Simulation summary

According to r2SCAN, an O atom (bonded to 2 In and 2 Zn; 3.70 Å from the defect) at interstitial H (charge +1; as a hydroxyl; nearest metals In at 2.6 Å, In at 2.6 Å, In at 2.7 Å, In at 2.8 Å and Zn at 3.5 Å) in amorphous In-Ga-Zn oxide (In:Ga:Zn = 5:1:6) (remark: such values missed their lab check; a learned potential made the glass; includes a lasting rearrangement of the glass) has an electric quadrupole coupling constant C_Q of the O-17 nucleus of -1.78 MHz and an electric field gradient asymmetry parameter of 0.27.
According to r2SCAN, an O atom (bonded to 3 Ga; 2.97 Å from the defect) at an O vacancy holding one H (charge +1; as H on metal; the missing O was bonded to 1 In and 2 Ga; nearest metals Ga at 1.5 Å, Ga at 2.0 Å, In at 2.5 Å, In at 3.2 Å and Ga at 3.6 Å) in amorphous InGaZnO4 (cooled at 3 K/ps) (remark: such values missed their lab check; a learned potential made the glass; includes a lasting rearrangement of the glass) has an electric quadrupole coupling constant C_Q of the O-17 nucleus of 6.20 MHz and an electric field gradient asymmetry parameter of 0.19.
At the LAK on r²SCAN geometries level, an O atom (bonded to 1 In, 1 Ga and 1 Zn at 1.87 to 2.10 Å) in amorphous 2:1:1 indium-gallium-zinc oxide (defect-free, quenched sample 4) (remark: such values missed their lab check; a learned potential made the glass) shows an electric quadrupole coupling constant C_Q of the O-17 nucleus of 3.37 MHz.
According to r2SCAN, an O atom (bonded to 3 Ga; 3.15 Å from the defect) at an O vacancy (charge +2; the missing O was bonded to 3 Ga; nearest metals Ga at 2.2 Å, Ga at 2.2 Å, Ga at 2.8 Å, Ga at 3.3 Å and Zn at 3.4 Å) in amorphous Ga-Zn mixed oxide with a molar Ga-to-Zn ratio of 2:1 (remark: such values missed their lab check; a learned potential made the glass; includes a lasting rearrangement of the glass; the sign means little, as η is near 1) has an electric quadrupole coupling constant C_Q of the O-17 nucleus of 4.66 MHz and an electric field gradient asymmetry parameter of 0.90.
According to r2SCAN, an O atom (bonded to 1 Ga and 2 Zn at 1.85 to 1.97 Å) in amorphous 1:1:4 indium-gallium-zinc oxide (defect-free, quenched sample 2) (remark: such values missed their lab check; a learned potential made the glass) has an electric quadrupole coupling constant C_Q of the O-17 nucleus of 4.51 MHz and an electric field gradient asymmetry parameter of 0.60.
At the r²SCAN with semicore states level, an O atom (bonded to 1 In, 1 Ga and 1 Zn at 1.83 to 2.18 Å) in amorphous 4:2:3 indium-gallium-zinc oxide (defect-free, quenched sample 6) (remark: such values missed their lab check; a learned potential made the glass) shows an electric quadrupole coupling constant C_Q of the O-17 nucleus of 5.50 MHz.
According to HSE06 on r²SCAN geometries, an O atom (bonded to 4 Zn at 1.92 to 2.03 Å) in amorphous In-Zn mixed oxide with a molar In-to-Zn ratio of 1:5 (defect-free, quenched sample 2) (remark: such values missed their lab check; a learned potential made the glass) has an electric quadrupole coupling constant C_Q of the O-17 nucleus of -2.28 MHz.
According to r2SCAN, an O atom (bonded to 1 In and 2 Ga; 3.12 Å from the defect) at an O vacancy holding one H (charge +1; as H on metal; the missing O was bonded to 3 Ga; nearest metals Ga at 1.8 Å, Ga at 2.3 Å, Ga at 2.8 Å, Ga at 3.0 Å and Ga at 3.1 Å) in amorphous 1:4:1 indium-gallium-zinc oxide (remark: such values missed their lab check; a learned potential made the glass) has an electric quadrupole coupling constant C_Q of the O-17 nucleus of 5.33 MHz and an electric field gradient asymmetry parameter of 0.81.
At the HSE06 on r²SCAN geometries level, an O atom (bonded to 3 In; 3.48 Å from the defect) at interstitial H (charge -1; as a hydroxyl; nearest metals In at 2.7 Å, In at 2.7 Å, In at 2.8 Å, In at 3.0 Å and In at 3.1 Å) in glassy In2O3 (remark: such values missed their lab check; a learned potential made the glass; it may ionize in a larger cell; metals trap two of the electrons, and in HSE06 such forms are almost never as stable as charge +1) shows an electric quadrupole coupling constant C_Q of the O-17 nucleus of 4.90 MHz.
According to LAK on r²SCAN geometries, an O atom (bonded to 4 Zn; 2.66 Å from the defect) at interstitial H (charge -1; as H on metal; nearest metals Ga at 1.6 Å, Zn at 2.1 Å, In at 3.1 Å, Zn at 3.2 Å and In at 3.3 Å) in amorphous 3:1:2 indium-gallium-zinc oxide (remark: such values missed their lab check; a learned potential made the glass; usually not the lowest form at this charge; includes a lasting rearrangement of the glass) has an electric quadrupole coupling constant C_Q of the O-17 nucleus of -0.91 MHz.
According to r2SCAN, an O atom (bonded to 2 In and 1 Zn; to 2 In and 2 Zn without the defect; 1.34 Å from the defect) at interstitial H (charge -1; as a hydroxyl; nearest metals Zn at 2.3 Å, Zn at 2.4 Å, Zn at 2.5 Å, In at 2.5 Å and Zn at 2.7 Å) in amorphous 2:1:3 indium-gallium-zinc oxide (remark: such values missed their lab check; a learned potential made the glass; it may ionize in a larger cell; metals trap two of the electrons, and in HSE06 such forms are almost never as stable as charge +1; includes a lasting rearrangement of the glass) has an electric quadrupole coupling constant C_Q of the O-17 nucleus of 3.66 MHz and an electric field gradient asymmetry parameter of 0.53.
According to r2SCAN, an O atom (bonded to 2 Ga and 1 Zn; 2.95 Å from the defect) at an O vacancy holding two H (charge +2; as one H on metal and a hydroxyl; the missing O was bonded to 2 Ga and 2 Zn; nearest metals Ga at 1.8 Å, Zn at 2.6 Å, Zn at 2.9 Å, Ga at 3.0 Å and Zn at 3.1 Å) in amorphous Ga-Zn oxide (Ga:Zn = 1:1) (remark: such values missed their lab check; a learned potential made the glass) has an electric quadrupole coupling constant C_Q of the O-17 nucleus of 5.38 MHz and an electric field gradient asymmetry parameter of 0.65.
According to HSE06 on r²SCAN geometries, an O atom (bonded to 1 In, 1 Ga and 2 Zn; to 1 In, 1 Ga and 1 Zn without the defect; 3.08 Å from the defect) at an O vacancy holding two H (charge 0; as two H on metals; the missing O was bonded to 2 In, 1 Ga and 1 Zn; nearest metals Zn at 1.9 Å, In at 2.2 Å, Ga at 2.3 Å, In at 2.6 Å and Zn at 3.1 Å) in amorphous In-Ga-Zn oxide (In:Ga:Zn = 2:1:2) (remark: such values missed their lab check; a learned potential made the glass; includes a lasting rearrangement of the glass) has an electric quadrupole coupling constant C_Q of the O-17 nucleus of 3.40 MHz.
According to HSE06 on r²SCAN geometries, an O atom (bonded to 4 Ga; to 3 Ga without the defect; 2.80 Å from the defect) at interstitial H (charge +1; as a hydroxyl; nearest metals Ga at 2.4 Å, Ga at 2.5 Å, Ga at 2.5 Å, Ga at 2.7 Å and Ga at 2.8 Å) in glassy Ga2O3 (remark: such values missed their lab check; a learned potential made the glass) has an electric quadrupole coupling constant C_Q of the O-17 nucleus of -4.23 MHz.
According to r2SCAN, an O atom (bonded to 2 Ga at 1.80 to 1.82 Å) in amorphous 1:3:2 indium-gallium-zinc oxide (defect-free, quenched sample 7) (remark: such values missed their lab check; a learned potential made the glass) has an electric quadrupole coupling constant C_Q of the O-17 nucleus of 5.93 MHz and an electric field gradient asymmetry parameter of 0.71.
At the r2SCAN level, an O atom (bonded to 3 In and 1 Zn; 3.82 Å from the defect) at interstitial H (charge -1; as a hydroxyl; nearest metals Zn at 2.4 Å, Zn at 2.5 Å, In at 2.7 Å, In at 2.7 Å and In at 3.5 Å) in amorphous In-Zn mixed oxide with a molar In-to-Zn ratio of 5:1 (remark: such values missed their lab check; a learned potential made the glass; it may ionize in a larger cell; metals trap two of the electrons, and in HSE06 such forms are almost never as stable as charge +1; includes a lasting rearrangement of the glass) shows an electric quadrupole coupling constant C_Q of the O-17 nucleus of 3.01 MHz and an electric field gradient asymmetry parameter of 0.41.
At the HSE06 on r²SCAN geometries level, an O atom (bonded to 2 In and 2 Zn at 1.95 to 2.36 Å) in amorphous In-Zn mixed oxide with a molar In-to-Zn ratio of 1:2 (defect-free, quenched sample 1) (remark: such values missed their lab check; a learned potential made the glass; the sign means little, as η is near 1) shows an electric quadrupole coupling constant C_Q of the O-17 nucleus of -1.35 MHz.
According to LAK on r²SCAN geometries, an O atom (bonded to 3 In; 2.97 Å from the defect) at an O vacancy (charge 0; the missing O was bonded to 2 In and 2 Zn; nearest metals Zn at 1.7 Å, Zn at 1.8 Å, In at 2.4 Å, In at 2.7 Å and Zn at 2.7 Å) in amorphous 5:1:3 indium-gallium-zinc oxide (remark: such values missed their lab check; a learned potential made the glass) has an electric quadrupole coupling constant C_Q of the O-17 nucleus of 4.97 MHz.
According to HSE06 on r²SCAN geometries, an O atom (bonded to 3 In and 1 Ga; 3.76 Å from the defect) at interstitial H (charge -1; as a hydroxyl; nearest metals Ga at 2.6 Å, In at 2.6 Å, Ga at 2.6 Å, In at 2.7 Å and Ga at 3.1 Å) in amorphous In-Ga-Zn oxide (In:Ga:Zn = 2:2:1) (remark: such values missed their lab check; a learned potential made the glass; it may ionize in a larger cell; metals trap two of the electrons, and in HSE06 such forms are almost never as stable as charge +1) has an electric quadrupole coupling constant C_Q of the O-17 nucleus of 3.80 MHz.
At the r2SCAN level, an O atom (bonded to 2 In and 1 Ga; 3.67 Å from the defect) at interstitial H (charge -1; as a hydroxyl; nearest metals Ga at 2.4 Å, In at 2.5 Å, In at 2.8 Å, Ga at 2.9 Å and Ga at 3.0 Å) in amorphous In-Ga mixed oxide with a molar In-to-Ga ratio of 1:2 (remark: such values missed their lab check; a learned potential made the glass; it may ionize in a larger cell; metals trap two of the electrons, and in HSE06 such forms are almost never as stable as charge +1) shows an electric quadrupole coupling constant C_Q of the O-17 nucleus of 5.30 MHz and an electric field gradient asymmetry parameter of 0.67.
At the r²SCAN with semicore states level, an O atom (bonded to 2 Ga and 1 Zn at 1.83 to 1.94 Å) in amorphous 1:3:6 indium-gallium-zinc oxide (defect-free, quenched sample 3) (remark: such values missed their lab check; a learned potential made the glass) shows an electric quadrupole coupling constant C_Q of the O-17 nucleus of 5.62 MHz.
According to r2SCAN, an O atom (bonded to 3 In and 1 Zn; to 2 In and 1 Zn without the defect; 3.24 Å from the defect) at interstitial H (charge +1; as a hydroxyl; nearest metals Zn at 2.3 Å, In at 2.6 Å, Ga at 2.7 Å, In at 2.7 Å and In at 2.9 Å) in amorphous In-Ga-Zn oxide (In:Ga:Zn = 4:1:1) (remark: such values missed their lab check; a learned potential made the glass; includes a lasting rearrangement of the glass) has an electric quadrupole coupling constant C_Q of the O-17 nucleus of 1.50 MHz and an electric field gradient asymmetry parameter of 0.49.
At the r²SCAN with semicore states level, an O atom (bonded to 3 In and 1 Zn at 2.00 to 2.39 Å) in amorphous In-Zn mixed oxide with a molar In-to-Zn ratio of 1:1 (defect-free, quenched sample 1) (remark: such values missed their lab check; a learned potential made the glass) shows an electric quadrupole coupling constant C_Q of the O-17 nucleus of 2.35 MHz.
At the HSE06 on r²SCAN geometries level, an O atom (bonded to 2 In, 1 Ga and 1 Zn; 3.69 Å from the defect) at an O vacancy holding two H (charge 0; as two H on metals; the missing O was bonded to 3 In and 1 Zn; nearest metals In at 2.1 Å, Zn at 2.3 Å, In at 2.5 Å, In at 2.6 Å and Zn at 3.4 Å) in amorphous 1:1:2 indium-gallium-zinc oxide (remark: such values missed their lab check; a learned potential made the glass; includes a lasting rearrangement of the glass) shows an electric quadrupole coupling constant C_Q of the O-17 nucleus of -2.80 MHz.
At the HSE06 on r²SCAN geometries level, an O atom (bonded to 1 In and 2 Ga; 2.49 Å from the defect) at an O vacancy holding one H (charge -1; as H on metal; the missing O was bonded to 1 In, 2 Ga and 1 Zn; nearest metals Ga at 1.8 Å, In at 2.0 Å, In at 2.2 Å, Zn at 2.5 Å and In at 3.2 Å) in amorphous 1:2:1 indium-gallium-zinc oxide (remark: such values missed their lab check; a learned potential made the glass; the structure isn't a minimum in HSE06; metals trap two of the electrons, and in HSE06 such forms are almost never as stable as charge +1) shows an electric quadrupole coupling constant C_Q of the O-17 nucleus of 5.42 MHz.
At the LAK on r²SCAN geometries level, an O atom (neighbours In at 2.15 Å (which has 5 O), In at 2.17 Å (4 O), In at 2.24 Å (5 O), In at 2.43 Å (7 O); 2.84 Å from the defect) at an O vacancy holding two H (charge 0; as two H on metals; the missing O was bonded to 3 In; nearest metals In at 2.0 Å, In at 2.2 Å, In at 2.5 Å, Zn at 2.6 Å and In at 3.6 Å) in amorphous 3:1:1 indium-gallium-zinc oxide (remark: such values missed their lab check; a learned potential made the glass; the sign means little, as η is near 1) shows an electric quadrupole coupling constant C_Q of the O-17 nucleus of 2.92 MHz and an electric field gradient asymmetry parameter of 0.90.